Calculated properties

| Compound | Space group | Functional | Result |
|---|---|---|---|
| BeNi2Si2 | P-3m1 | r2SCAN | field gradient Vzz (Ni) 3.00 ×10²¹ V/m²; field gradient's asymmetry (Ni) 0.00; quadrupole coupling size (Ni) 11.8 MHz; highest NQR line (Ni) 5.88 MHz; field gradient Vzz (Be) 0.55 ×10²¹ V/m²; field gradient's asymmetry (Be) 0.00 |
| FeVO3 | P21/c | r2SCAN+U | hole mass (at 16° from [10−1]) 22 m_e; hole mass (along b) 22 m_e; hole mass (at 8° from [101]) 49 m_e |
| WSc3B7 | Cmcm | r2SCAN | nearest neighbours (B–B) 1.72 Å; nearest neighbours (W–B) 2.27 Å; nearest neighbours (Sc–B) 2.48 Å |
| K3Sc2US6 | C2/m | r2SCAN | distance to the next valence band of its spin 0.00 eV |
| TiNi12Ge3 | P4/mmm | r2SCAN | nearest neighbours (Ni–Ni) 2.49 Å; nearest neighbours (Ni–Ge) 2.50 Å; nearest neighbours (Ti–Ni) 2.51 Å |
| Ni2TlSe2 | I4/mmm | r2SCAN | magnetic moment 0.00 μB/atom |
| NiIn4 | Im-3m | r2SCAN | elastic constant (C11) 122 GPa; elastic constant (C12) 39.7 GPa; elastic constant (C44) 20.6 GPa |
| Sn2RhLa5 | Pbam | r2SCAN | volume 32.2 Å³/atom |